r²SCAN, against HSE06's band edges run on MgZn3Se4 (space group #121), Li substitutional on Mg (Li_Mg) finished: defect's acceptor level, above the valence-band top = 0.40 eV, defect's deepest level, from the nearer band edge = 0.40 eV
r²SCAN, against HSE06's band edges run on ZnGaAsS (space group #160), Co substitutional on Ga (Co_Ga) finished: defect's acceptor level, above the valence-band top = 0.62 eV, defect's deepest level, from the nearer band edge = 0.62 eV
r²SCAN+rVV10, against HSE06's band edges run on CdBeTe2 (space group #33), Cu substitutional on Cd (Cu_Cd) finished: defect's acceptor level, above the valence-band top = 0.54 eV, defect's deepest level, from the nearer band edge = 0.54 eV
r²SCAN, against HSE06's band edges run on Hf7TiO16 (space group P-1), Er on Ti's site finished: defect's acceptor level, above the valence-band top = 0.74 eV, defect's deepest level, from the nearer band edge = 0.74 eV
r²SCAN+rVV10, against HSE06's band edges run on HgCd2S3 (space group #9), Cu substitutional on Cd (Cu_Cd) finished: defect's acceptor level, above the valence-band top = 0.94 eV, defect's deepest level, from the nearer band edge = 0.58 eV, peak of the defect's emission = 0.39 eV, defect's classical barrier to capture = 0.20 eV
r²SCAN+rVV10, against HSE06's band edges run on CdInPSe (space group #160), Fe substitutional on In (Fe_In) finished: defect's acceptor level, above the valence-band top = 1.15 eV, defect's deepest level, from the nearer band edge = 0.21 eV
r²SCAN+rVV10, against HSE06's band edges run on Mg3CdSe4 (space group P-43m), Na on Cd's site finished: defect's acceptor level, above the valence-band top = 0.95 eV, defect's deepest level, from the nearer band edge = 0.95 eV
r²SCAN, against HSE06's band edges run on diamond-cubic germanium (space group #227), Co on a lattice site (Co_Ge) finished: defect's acceptor level, above the valence-band top = 0.16 eV, defect's deepest level, from the nearer band edge = 0.16 eV
a hydrogen-like model (on r²SCAN's band mass) run on MgCdSi2As4 (space group #82), Li substitutional on Cd (Li_Cd) (remark: a hydrogen-like estimate) finished: defect's acceptor level, above the valence-band top = 0.03 eV, defect's deepest level, from the nearer band edge = 0.03 eV
r²SCAN+rVV10, against HSE06's band edges run on MgCd3S4 (space group #215), Ag substitutional on Mg (Ag_Mg) finished: defect's acceptor level, above the valence-band top = 1.15 eV, defect's deepest level, from the nearer band edge = 1.15 eV
r²SCAN+rVV10, against HSE06's band edges run on galena (lead sulphide) (space group #225), P at an interstitial site (P_i) finished: defect's acceptor level, above the valence-band top = 0.33 eV, defect's deepest level, from the nearer band edge = 0.33 eV
r²SCAN, against HSE06's band edges run on α-Al2O3 (space group R-3c), Mg on Al's site finished: defect's acceptor level, above the valence-band top = 1.60 eV, defect's deepest level, from the nearer band edge = 1.60 eV, peak of the defect's emission = 5.09 eV, defect's classical barrier to capture = 4.62 eV
r²SCAN, against HSE06's band edges run on La4Ga6O15 (space group Ima2), interstitial Cl finished: defect's acceptor level, above the valence-band top = 1.36 eV, defect's deepest level, from the nearer band edge = 1.36 eV
a hydrogen-like model (on r²SCAN+rVV10's band mass) run on wurtzite InSb (space group P63mc), Sn on Sb's site (remark: a hydrogen-like estimate) finished: defect's acceptor level, above the valence-band top = 0.03 eV, defect's deepest level, from the nearer band edge = 0.03 eV
a hydrogen-like model (on r²SCAN+rVV10's band mass) run on CdIn4Sb4Se (space group #160), Cl at an interstitial site (Cl_i) (remark: a hydrogen-like estimate) finished: defect's acceptor level, above the valence-band top = 0.03 eV, defect's deepest level, from the nearer band edge = 0.03 eV
r²SCAN, against HSE06's band edges run on Al2SnO5 (space group Cmcm), interstitial F finished: defect's acceptor level, above the valence-band top = 1.84 eV, defect's deepest level, from the nearer band edge = 1.84 eV